Calculated properties

harmonic transition-state theory on optB88-vdW//rev-vdW-DF2 predicts that the reaction Al(C2H5)(CH3)* → Al(C2H5)* + CH3* on Al-terminated γ-TiAl(110) (remark: the same calculation in rev-vdW-DF2 missed its lab check on barriers; no saddle, as the path falls straight to the products; a reactant or product has no intact minimum) has a log10 of the site-normalized backward rate constant in s⁻¹ at unit coverages, 300 °C of 11.0.

r2SCAN+rVV10 gives one Li atom on free-standing monolayer 1H-MoS2 with one S vacancy in the upper face (where it lands from above) (remark: this method missed its lab check) an out-of-plane position relative to the sheet centre plane of 2.42 Å.